First-principles data

BaNi2Sb2 (I4/mmm, No. 139) was studied in BEEF-vdW, where its average DOS within approximately ±0.2 eV of the Fermi level equals 0.610 states/eV per atom.

Within r²SCAN, LaYSbAs (R3m) is found to have a C33 of 108.0 GPa, a C44 of 54.23 GPa, a Poisson's ratio (Voigt–Reuss–Hill average) of 0.244, an aggregate compressional wave velocity VP of 4.516 km s⁻¹, an isotropic aggregate VS of 2.628 km s⁻¹ and a Debye temperature from elastic constants of 280.1 K.

HfPtAu7 (Imm2, No. 44) was studied in GGA-PBEsol, where its E_form equals -0.22 eV atom⁻¹.

Ag7Cu (Fm-3m, No. 225) was studied in BEEF-vdW, where its volume equals 17.9 Å3/atom.

Within MACE-MPA-0 (machine-learned potential), GdPdSn (P-62m, No. 189) is found to have a Hill-averaged shear modulus GH of 35.64 GPa, a polycrystalline Young's modulus (Hill) of 94.91 GPa, a C11 of 142.7 GPa, a C12 of 63.74 GPa, a C13 of 81.29 GPa and a C33 of 109.0 GPa.

C16H12N8Se2 (P-1, No. 2) was studied in r²SCAN+D3(BJ), where its density equals 1.974 g/cm3, its nearest-neighbor distance averaged over all atoms equals 1.196 Å, its lattice parameter a equals 5.550 Å, its b lattice parameter equals 7.605 Å, its unit cell dimension c equals 9.801 Å and its average nearest-neighbor distance at the 2-coordinate Se site equals 1.882 Å.

C12H12N2Te2 (P-1, No. 2) (at 4 GPa) was studied in r²SCAN+rVV10, where its calculated band gap Eg equals 1.20 eV.

ordered Mg0.75Cd0.25F2 (Cmmm, No. 65) was studied in r²SCAN, where its electron band mass equals 0.59 mₑ.

Within HISS, Nb3Ti2Mo2 (R-3m, No. 166) is found to have an average DOS within approximately ±0.2 eV of the Fermi level of 0.752 states/eV per atom.

BaCuAs (I41md, No. 109) was studied in HSE06 (remark: doubtful: it includes the strain energy of another functional's geometry), where its E_form equals -0.88 eV atom⁻¹.

CuSiO3 (R-3, No. 148) was studied in PBEsol+SOC, where its average DOS within approximately ±0.2 eV of the Fermi level equals 0.543 states/eV per atom, its max. atomic spin moment ms equals 0.618 Bohr magnetons and its maximum absolute m_orb over all atomic sites equals 0.082 Bohr magnetons.

Within GGA-PBEsol, Pb7S3Se3Te (R3m, No. 160) (-1% biaxial strain parallel to (0001)) is found to have a strain energy per atom of 1.383 meV atom⁻¹ and an average in-plane stress (tensile positive) of -0.772 GPa.

Within TPSSh, ordered Mg0.25Cd0.25Hg0.5Se (Pmm2, No. 25) (remark: doubtful: it includes the strain energy of another functional's geometry) is found to have a relative energy E_rel (reference: I-42m ordering) of -0.229 meV atom⁻¹.

Within PET-OMat-S (machine-learned potential), MnFe3Pd3Ni (Pmm2, No. 25) is found to have a volume of 13.4 Å3/atom.

Within PBEsol+DMFT, Ba2MnO3 (P-3m1, No. 164) is found to have a calculated band gap Eg of 3.90 eV.

Sc3FeN (Pm-3m, No. 221) was studied in PET-OMat-S (machine-learned potential) (remark: without LO-TO splitting), where its maximum zone-center phonon frequency (no LO-TO splitting) equals 458 cm⁻¹.

Within PET-OMat-S (machine-learned potential), Cu2CoAl2 (I4/mmm) is found to have an E_form of -0.02 eV atom⁻¹.

Within r²SCAN+rVV10, CO2 (R-3c) (at 2 GPa) is found to have a calculated band gap Eg of 7.43 eV.

Mg2ZnO3 (I4/mmm, No. 139) (+1% biaxial strain parallel to (100)) was studied in MACE-MPA-0 (machine-learned potential), where its strain energy per atom equals 2.011 meV atom⁻¹ and its average in-plane stress (tensile positive) equals 3.228 GPa.

Within HSE12s, MgLa3N (Pmmm, No. 47) (-3% (010) biaxial strain, out-of-plane dimension fixed) is found to have a calculated band gap Eg of 0.00 eV.

NiMoSb2 (P63/mmc) was studied in GGA-PBEsol, where its average DOS within approximately ±0.2 eV of the Fermi level equals 0.461 states/eV per atom, its Hill-averaged shear modulus GH equals 67.06 GPa, its polycrystalline Young's modulus (Hill) equals 173.9 GPa, its C11 equals 190.0 GPa, its C12 equals 100.7 GPa and its C13 equals 120.8 GPa.

Ru3CoAl4 (Cmmm, No. 65) was studied in SCAN, where its calculated band gap Eg equals 0.00 eV.

Within SevenNet-0 (machine-learned potential), MgNb3Ir2NiIn2 (Amm2) is found to have a Hill-averaged shear modulus GH of 32.44 GPa, a polycrystalline Young's modulus (Hill) of 91.61 GPa, a Poisson's ratio (Voigt–Reuss–Hill average) of 0.412, an aggregate compressional wave velocity VP of 4.528 km s⁻¹, an isotropic aggregate VS of 1.751 km s⁻¹ and a Debye temperature from elastic constants of 229.8 K.

BiSbSe3 (P21/m, No. 11) was studied in PET-MAD-S 1.6 (machine-learned potential), where its volume equals 30.6 Å3/atom.